| Formula | Symmetry | Method | V/N [Å³/atom] |
|---|---|---|---|
| Fe3Co2Pt | P-3m1 | PBEsol | 12 |